r2SCAN+rVV10 run on MoVPt2Se8 [P2] (remark: doubtful) finished: average interlayer spacing = 5.973 Å
r2SCAN+rVV10 run on SrGe2I6 [C2/m] finished: average interlayer spacing = 7.013 Å
HSE06+D3 run on ordered In0.25Ga0.75Se [Cm] finished: average interlayer spacing = 8.305 Å
r2SCAN+D3(BJ) run on PtTa2S6 [C2/m] finished: average interlayer spacing = 5.845 Å
r2SCAN+D3(BJ) run on Hf3Ti2S5Se5 [Cm] finished: average interlayer spacing = 6.055 Å
HSE06+D3 run on Hf2Pt2S3Se5 [Cm] finished: average interlayer spacing = 6.044 Å
r2SCAN+D3(BJ) run on Mo2ReSe6 [Cm] finished: average interlayer spacing = 6.443 Å
r2SCAN+D3(BJ) run on TiSnSSe3 [Cm] finished: average interlayer spacing = 6.066 Å
r2SCAN+D3(BJ) run on GaCl [C2/m] finished: average interlayer spacing = 5.385 Å
r2SCAN+D3(BJ) run on HfSnSSe3 [Pm] finished: average interlayer spacing = 6.159 Å
HSE06+D3 run on BiInTe3 [P2_1/m] finished: average interlayer spacing = 7.729 Å
r2SCAN+D3(BJ) run on HfTaTi2Se8 [C2/m] finished: average interlayer spacing = 6.133 Å
r2SCAN+D3(BJ) run on W2ReS4Se2 [Cm] finished: average interlayer spacing = 6.300 Å
HSE06+D3 run on ZrBrCl [P2_1/m] finished: average interlayer spacing = 6.808 Å
r2SCAN+D3(BJ) run on Hf2TaSn2Se10 [C2/m] finished: average interlayer spacing = 6.179 Å
HSE06+D3 run on TeS2 [C2] finished: average interlayer spacing = 4.222 Å
HSE06+D3 run on Ge2PtS2Te2 [C2/m] finished: average interlayer spacing = 7.984 Å
r2SCAN+D3(BJ) run on NbSnS2Se2 [C2/m] finished: average interlayer spacing = 5.954 Å
HSE06+D3 run on B2S2O9 [C2] finished: average interlayer spacing = 8.638 Å
r2SCAN+rVV10 run on TaGaOCl4 [C2] finished: average interlayer spacing = 5.830 Å
HSE06+D3 run on TiPtSe4 [C2/m] finished: average interlayer spacing = 6.029 Å
r2SCAN+D3(BJ) run on IrPt2S6 [C2/m] finished: average interlayer spacing = 5.310 Å
r2SCAN+rVV10 run on SnGeSSe [P21/m] finished: average interlayer spacing = 11.21 Å
r2SCAN+rVV10 run on SnInS2Br [P2_1/m] finished: average interlayer spacing = 6.342 Å